1. monoclinic CS₅Sc₅ in C2/m: r2SCAN average partial charge on scandium by Bader partitioning 1.79 e, average partial charge on carbon by Bader partitioning -2.18 e, average partial charge on sulfur by Bader partitioning -1.35 e